Computed values

bare TiN (100) substrate, surface Ti atom (bonded to 5 N, and to C of the adsorbate; level with the adsorbate-free surface's top heavy atom; one of 2 alike) beside intact adsorbed thiophene, coverage = 0.86/nm2 by r2SCAN on r2SCAN+rVV10 geometries => atoms-in-molecules (AIM) charge on Ti in the ground state 1.90 e, QTAIM charge of Ti in the presence of the core hole, including the hole's charge 1.52 e